First-principles data

| formula | space group | case | method | remark | result |
|---|---|---|---|---|---|
| hexagonal SrAs | P-62m, No. 189 | - | r2SCAN+rVV10 | - | formation energy from the elements -1.3 eV atom⁻¹ |
| cubic Ti<sub>8</sub>C<sub>7</sub> | Fm-3m, No. 225 | - | phonons alone in r2SCAN, at 300 K | - | r2SCAN electron mean free path at 300 K 23.1 nm |
| monoclinic Sn<sub>4</sub>O<sub>7</sub> | P2/m, No. 10 | - | DFT (r2SCAN) | - | Debye-averaged speed of sound 3.38 km s⁻¹; maximum sound velocity over all directions 6.96 km s⁻¹; speed of the slowest acoustic mode in its slowest direction 2.09 km s⁻¹; characteristic acoustic impedance of the polycrystalline material 36.0 MRayl; amorphous limit of the lattice thermal conductivity at 300 K from the Cahill model 1.01 W m-1 K-1 |
| monoclinic Cu<sub>3</sub>TlO<sub>2</sub> | C2/m, No. 12 | temperature: 300 | hybrid DFT (HSE06) | - | HSE06 BTE lattice thermal conductivity κ<sub>L</sub> in the best-conducting direction at 300 K 0.58 W m-1 K-1; direction-averaged LTC in the isotopically pure limit at 300 K (phonon BTE at the HSE06 level) 0.49 W m-1 K-1; 4-phonon scattering normalised by total scattering for heat-transporting modes at 300 K (phonon Boltzmann equation, HSE06 hybrid DFT) 24.2 %; thermal-conductivity-weighted median phonon mean free path at 300 K from HSE06 BTE calculations 3.8 nm; phonon thermal conductivity along a at 300 K from the BTE with HSE06 force constants 0.58 W m-1 K-1; κ<sub>lat</sub> along the b axis at 300 K from the phonon Boltzmann equation in HSE06 0.58 W m-1 K-1 |
| monoclinic Be<sub>5</sub>Ti<sub>4</sub>Si<sub>3</sub> | Pm, No. 6 | - | DFT (r2SCAN) | - | G 106 GPa; Young's modulus E 255 GPa |
| orthorhombic Be<sub>3</sub>P<sub>2</sub> | Ibam, No. 72 | - | r2SCANh | - | formation energy from the elements -0.3 eV atom⁻¹ |
| cubic Ta<sub>4</sub>BeSe<sub>4</sub>S<sub>4</sub> | F-43m, No. 216 | - | r2SCAN+rVV10 | - | formation energy from the elements -1.0 eV atom⁻¹ |
| monoclinic Ta<sub>2</sub>ThSrO<sub>8</sub> | P2, No. 3 | - | DFT (r2SCAN) | - | average volume per atom 14 Å³ per atom |
| TaNbN2 | Pm | - | DFT (r2SCAN) | - | spin polarization of the current (negative for minority spin) 0.00 %; minimum plasma frequency over all directions 3.10 eV; largest plasma energy ħω_p along any direction 3.22 eV; bulk resistivity times mean free path, ρ<sub>0λ</sub> 35.9 10⁻¹⁶ Ω m²; ρλ along the best axis 32.8 10⁻¹⁶ Ω m²; resistivity–mean free path product along the least favorable axis 38.5 10⁻¹⁶ Ω m² |
| CdI2-type GeS<sub>2</sub> | - | bands: hse06, direction: fastest, kelvin: 300, field: 100, length: 50 | ensemble Monte Carlo (on r2SCAN's valleys corrected by HSE06) | - | Monte Carlo electron mobility along the field 170 cm²/Vs |
| rhombohedral WCaN<sub>2</sub> | R3m, No. 160 | - | DFT (r2SCAN) | - | average volume per atom 11 Å³ per atom |
| rhodonite (MnSiO<sub>3</sub>) | - | - | r2SCAN+U | - | phonon mean free path at 50% cumulative lattice thermal conductivity at 300 K (BTE, r2SCAN+U) 12.4 nm; four-phonon contribution to the total scattering rate of heat-carrying phonons at 300 K (BTE, r2SCAN+U) 11.0 % |
| Cu3VO4 | Cm | - | r2SCAN+U | - | average volume per atom 12 Å³ per atom |
| rutile (TiO<sub>2</sub>) | - | gap: HSE06, wavelength: 232, period: 94, width: 28, height: 140 | r2SCAN+U with the gap of HSE06, with independent particles | - | Re(ñ) of the film at 232 nm 2.70; thin-film extinction coefficient (k) at λ = 232 nm 1.67 |
| Mg13GeO12 | P63/mmc | - | DFT (r2SCAN) | - | calculated density 3.74 g cm⁻³; energy relative to competing phases 40 meV atom⁻¹; E<sub>coh</sub> per atom 5.04 eV atom⁻¹; total DOS at the Fermi energy 0.02 per eV per atom |
| NiCu3Be4 | I4/mmm | - | r2SCAN, for the best-conducting or the mean polarisation | above a zero of ε1 at 3.80 eV that is too damped to count | lowest plasmon energy ħω_p (highest-conductivity or averaged polarization) 17.36 eV |